[MACE-MPA-0 (machine-learned potential)] Pd₃Pt₂NiSiGe₂ [Pm, #6]: vt (polycrystal) = 1.816 km/s, Debye temperature from elastic constants = 249.3 K
[PET-OMAD-S (machine-learned potential)] HgZnSnSe₂S₂ [C2, #5]: vt (polycrystal) = 1.749 km/s, Debye temperature from elastic constants = 197.3 K
[PET-OMat-S (machine-learned potential)] ordered Na₀.₇₅Li₀.₂₅Br₀.₇₅Cl₀.₂₅ [R3m, #160]: vt (polycrystal) = 1.270 km/s, Debye temperature from elastic constants = 134.8 K
[DFT-PBEsol] ordered Mg₀.₅Zn₀.₅Hf₂N₃I [I4/mmm, #139]: vt (polycrystal) = 2.585 km/s, Debye temperature from elastic constants = 350.4 K
[PET-OMat-S (machine-learned potential)] Ca₃LaIn₄ [I-4m2, #119]: vt (polycrystal) = 2.053 km/s, Debye temperature from elastic constants = 219.7 K
[MACE-MPA-0 (machine-learned potential)] Y₃Ni₂PdAl₃ [P-6, #174]: vt (polycrystal) = 2.585 km/s, Debye temperature from elastic constants = 321.3 K
[DFT-PBEsol] Ga4AsP3 [P-43m]: vt (polycrystal) = 3.362 km/s, Debye temperature from elastic constants = 404.4 K
[DFT-PBE] Ti₄Ni₃PtSi₄ [P-43m, #215]: vt (polycrystal) = 3.697 km/s, Debye temperature from elastic constants = 495.4 K
[SevenNet-l3i5+D3(BJ) (machine-learned potential)] In2HfSiO7 [Cm]: vt (polycrystal) = 2.561 km/s, Debye temperature from elastic constants = 357.8 K
[PET-OMAD-S (machine-learned potential)] ordered Mg₀.₄Cd₀.₄Hg₀.₂S₀.₂Se₀.₈ [Pm, #6]: vt (polycrystal) = 1.643 km/s, Debye temperature from elastic constants = 184.6 K
[SevenNet-0 (machine-learned potential)] Ti₂GeO₆ [C2, #5]: vt (polycrystal) = 2.497 km/s, Debye temperature from elastic constants = 309.1 K
[DFT-PBE] ordered Zn₀.₅Cd₀.₅S₀.₂₅Se₀.₂₅Te₀.₅ [Pmm2, #25]: vt (polycrystal) = 1.881 km/s, Debye temperature from elastic constants = 205.1 K
[EAM (force field)] FeW3 [Fm-3m]: vt (polycrystal) = 2.723 km/s, Debye temperature from elastic constants = 367.6 K
[PET-OMAD-S (machine-learned potential)] ordered Mg₀.₃Cd₀.₅Hg₀.₂S₀.₂Se₀.₈ [Pm, #6]: vt (polycrystal) = 1.605 km/s, Debye temperature from elastic constants = 179.8 K
[DFT-PBEsol] Al₂NP [Pmn2₁, #31]: vt (polycrystal) = 4.249 km/s, Debye temperature from elastic constants = 579.5 K
[SevenNet-0 (machine-learned potential)] Cs₂H₂SeSO₈ [Pc, #7]: vt (polycrystal) = 1.285 km/s, Debye temperature from elastic constants = 162.1 K